DFT results

We ran DFT (PBEsol) on Fe substituting for Ni in HoNi4Au [F-43m] (25% Fe) and found that its largest local magnetic moment (spin contribution) is 3.712 μ_B.
When Li3CeBi2 [C2/m] is calculated with HSE06 hybrid DFT, the largest local magnetic moment (spin contribution) is 1.008 μ_B.
When CrNaSe2 (R-3m) is measured, the ordered moment is 2.3 μB (for Cr, neutron diffraction). When CrNaSe2 [P-3m1] is calculated with PBEsol+SOC, the largest local magnetic moment (spin contribution) is 2.998 μ_B and the max. abs. orbital moment on a single atom is 0.003 μ_B.
We ran DFT-LDA on Cl substituting for N in zinc-blende GaN [F-43m] (1 in 16) and found that its largest local magnetic moment (spin contribution) is 0.000 μ_B.